## MFM capacitor at V = 0 (film: Pca21 Hf0.5Zr0.5O2 (001), both electrodes: Mo (110)), 8 cation planes thick, ordered alloy, bcc Mo strained to fit the film, abrupt single-domain model, polarization counted from cubic fluorite, with V in place of all the outermost cations and 1/2 O added for each outermost cation at its top interface, polarized away from the top interface, at the interface that the polarization points toward
r2SCAN+rVV10 results
remark: not checked against measurements; the film reconstructed here
areal number density of film Zr to electrode Mo contacts: 13.9 per nm²
minimum distance between Zr in the film and Mo in the electrode: 2.81 Å
⟨d⟩ of Zr(film)–Mo(electrode) contacts: 3.19 Å